O migration along the Σ9 (221)[1-10] symmetric tilt GB of bcc Mo
functional: RPBE
remark: the same calculation in r2SCAN missed its lab check
energy of substitutional O relative to the lowest-energy O configuration there: 0.37 eV
interstitial O energy relative to the most stable O site there: 0.00 eV

O diffusion along the Σ7 (21-30)[0001] symmetric tilt grain boundary in hcp Ru
functional: RPBE
remark: the same calculation in r2SCAN missed its lab check
energy of substitutional O relative to the lowest-energy O configuration there: 0.35 eV
interstitial O energy relative to the most stable O site there: 0.00 eV